DFT results

Compound  Symmetry  Case  Theory  Remark  Result
InGaZnO4:Ta (R3m, 11.1% substitution on the Ga site, [Ta] = 1.4×10²¹ cm⁻³)  -  host crystal with unmixed Ga and Zn layers at its undoped r2SCAN lattice constants, regularly spaced neutral dopants, without spin-orbit effects  DFT-r2SCAN  not checked against measurements  mean energy of the second-lowest Ta d level in the conduction band (above the valence band edge) 4.31 eV; bottom of the second-lowest Ta d level in the conduction band (above the valence band edge) 3.98 eV; top of the second-lowest Ta d level in the conduction band (above the valence band edge) 4.70 eV; filling of the second-lowest Ta d level in the conduction band 0.0 %; share on Ta of the second-lowest Ta d level in the conduction band 58 %
InSb  F-43m  intrinsic stacking fault on (111), under 3% compressive strain along the plane's normal, counting the work against that constant stress, repeated every 51 Å  HSE06 on r²SCAN geometries  not checked against measurements; the cell has little or no gap; a shift away from the gap comes only from the repetition  calculated BGN -0.011 eV; valence band maximum relative to that of the perfect crystal -0.004 eV; CBM shift relative to the perfect crystal 0.007 eV
SiH2I2 on am-InGaZnO4 with a surface OH concentration of 6.9×10¹⁴ cm⁻²  -  molecularly adsorbed at 0.86 per nm²  r²SCAN+rVV10  not checked against measurements; one small patch, and a learned potential made the glass; the surface is metastable, as it has a lower form; at best metastable, as a reacted form is lower in r2SCAN+rVV10  adsorption energy, negative when adsorption is favourable -0.91 eV
gas-phase reaction WCl5(py) → WCl5 + pyridine  -  py: pyridine  ωB97M-V//PBE0-D3(BJ)  this method missed its lab check; spin-orbit coupling is treated only roughly  bond dissociation energy at 298 K (as an enthalpy) 122.6 kJ/mol; reaction Gibbs free energy at 298 K and 1 bar 71 kJ/mol; reaction Gibbs free energy at 500 K and 1 bar 36 kJ/mol; reaction Gibbs free energy at 700 K and 1 bar 1 kJ/mol